formula; symmetry; system; functional; remark; result
interstitial H near the interface of Al2O3 on In-terminated InP(001); -; 1.7 Å into the InP from interface 2, the lower cation-terminated (001) face of InP against Al2O3, bonded to 1 P at charge +1, bonded to 1 P at charge -1; r²SCAN; "one site in one model; shallow levels aren't counted"; stable charge state for EF from EV to EC in InP 1 e
β-Ga2O3; #12; Ca(Ga)-V(O) complex, charge +3, spin 1, on the Ga site with 4 O at a mean 1.84 Å and the O site with 3 Ga at a mean 1.91 Å, about C1 symmetry, nucleus: O with 3 Ga at 1.85 to 1.98 Å, 2.59 Å from the atom with the most spin; HSE; -; "¹⁷O A_iso -12.0 MHz; anisotropic ¹⁷O hyperfine coupling constant b (A∥ = a + 2b) -9.24 MHz; CQ(¹⁷O) 3.84 MHz; η_EFG 0.07; site spin magnetisation (Voronoi-cell integration) 0.104 electrons; s contribution to the site's PAW-sphere spin magnetisation 0.004 electrons"
C adatom dangling bond above a second-layer C, backed by three Si, near the nitrided SiO2/4H-SiC interface on the polar faces; -; 0.5 Å into the amorphous SiO2 from interface 1, the Si face, (0001), of 4H-SiC against nitrided SiO2, total charge +1, reaction: C-H → bare C + H in a nearby bond; HSE; "one path at one site in one model; the bonds that change differ from those named; an end point may not be fully relaxed; this method missed its lab check"; energy of the initial state relative to the neutral passivated site alone and a hole at the valence edge of 4H-SiC 0.21 eV
[WO4]²⁻ + C4H6O5 ⇌ [WO2(C4H3O5)(OH)]²⁻ + H2O in water; -; ligand, in any protonation state: L-malate; r2SCAN-D4/SMD//B3LYP-D4 with no outer waters; not checked against measurements, and ωB97M-V/SMD's mean absolute error on binding constants is 9.3 log units; log Keq at 25 °C 15.1
RuCl4* → RuCl3* + Cl* step on CsCl-type RuSi(110) with Ru/Si termination and 16.5 Ru atoms nm⁻² of precoverage; -; 0.97 nm² cell; rev-vdW-DF2; the program warned about an electronic state; "breaking Ru-Cl bond distance at the TS 3.20 Å; ν‡ (magnitude of the imaginary frequency, fixed slab) 37 cm⁻¹; Bader charge on the adsorbate in the transition state (net) -1.30 e; ZPE(TS) − ZPE(reactant state) -0.01 eV"
vitreous GeSe; -; one N2 molecule, at one cell's lowest site, centred 2.87 Å from the nearest atom of the undisturbed glass, closest contact N to Ge 3.07 Å; r2SCAN+rVV10; "not checked against measurements; a learned potential made the glass"; "solution energy E_sol (gas-phase reference, negative = bound) 0.22 eV; zero-point correction to the dissolution energy 0.04 eV"
the reaction Co(CH2CHCH2)(CO)3(g) + 2 SiH3N(CH3)2(g) → CoSi2(s) + CH3CHCH2(g) + 2 CH3NCH2(g) + 3 CO(g) + 7/2 H2(g); -; -; ωB97M-V with measured sublimation enthalpies and rev-vdW-DF2's formation energy of the solid; this method missed its lab check; reaction enthalpy ΔH at T = 298 K 0.70 eV
GaN; -; Cd(Ga)-Ga(i) complex, charge +2, atom: N with 3 Ga at 1.88 to 1.96 Å and 1 Cd at 2.05 Å, 2.1 Å from the defect; r2SCAN ΔSCF; such values missed their lab check; "N 1s BE shift vs. pristine crystal 0.12 eV; N 1s initial-state CLS vs. defect-free bulk 0.27 eV; final-state contribution to the N 1s core-level shift relative to the perfect crystal -0.15 eV"
amorphous In2O3; -; "O atom (bonded to 4 In; 3.01 Å from the defect) at interstitial H (charge -1; as H on metal; nearest metals In at 1.9 Å, In at 2.0 Å, In at 2.8 Å, In at 3.3 Å and In at 3.6 Å)"; LAK on r2SCAN geometries; "such values missed their lab check; a learned potential made the glass; usually not the lowest form at this charge"; ¹⁷O NMR quadrupolar coupling parameter C_Q 2.29 MHz
vitreous CaMgSi2O6; -; one H2 molecule, at one cell's lowest site, centred 2.62 Å from the nearest atom of the undisturbed glass, closest contact H to O 2.38 Å, at rest; r2SCAN+rVV10; a learned potential made the glass; "highest harmonic eigenfrequency of the guest with the glass immobilised 4310 cm⁻¹; 2nd highest harmonic eigenfrequency of the guest with the glass immobilised 520 cm⁻¹; 3rd highest harmonic frequency of the guest (host atoms fixed) 400 cm⁻¹; 4th highest guest harmonic frequency in the frozen-host approximation 370 cm⁻¹; 5th highest guest harmonic frequency in the frozen-host approximation 280 cm⁻¹; 6th highest guest harmonic frequency in the frozen-host approximation 260 cm⁻¹"
amorphous indium-zinc oxide (5:1 In:Zn); -; "O atom (bonded to 3 In and 1 Zn; 3.98 Å from the defect) at interstitial H (charge -1; as a hydroxyl; nearest metals Zn at 2.3 Å, Zn at 2.6 Å, In at 2.7 Å, In at 2.7 Å and In at 3.0 Å)"; HSE06 on r2SCAN geometries; "such values missed their lab check; a learned potential made the glass; it may ionize in a larger cell; metals trap two of the electrons, and in HSE06 such forms are almost never as stable as charge +1; includes a lasting rearrangement of the glass"; ¹⁷O NMR quadrupolar coupling parameter C_Q 2.25 MHz
NbN; P-6m2; Bi migration by the vacancy mechanism, on Nb's site, paired with a vacancy of Nb; RPBE on r2SCAN geometries; "not checked against measurements; activation energies built on it missed their lab check"; "Em in the (001) plane 3.00 eV; upper-bound activation energy for migration in three dimensions 3.32 eV; highest saddle-point energy for solute jumps, relative to the most stable solute–vacancy pair 1.67 eV"